DFT results

With HSE06, we obtain for the Cu_{i} defect in alpha-Al2O3 (R-3c) (charge 0, spin 1/2, about C1 symmetry, nucleus: Al with 5 O at 1.79 to 2.21 Å and 1 Cu at 2.12 Å, with the most spin) (remark: this charge is never the stable one; the isotropic part lacks core polarization) a principal ²⁷Al hyperfine value (smallest in size) of 1140 MHz, a principal ²⁷Al hyperfine value (middle in size) of 1141 MHz and a principal ²⁷Al hyperfine value (largest in size) of 1230 MHz.